First-principles data

[DFT-r2SCAN] Ni2Rh9Ir [P4/mmm]: plasma frequency = 5.03 eV, √⟨v_F²⟩ = 3.59 ×10⁵ m/s, product of electrical resistivity ρ and carrier mean free path λ = 7.69 ×10⁻¹⁶ Ω m², smallest principal plasma frequency = 3.24 eV, max. plasma freq. = 5.72 eV, electrical resistivity times electron mean free path (ρ·λ) for transport along the best axis = 6.10 ×10⁻¹⁶ Ω m²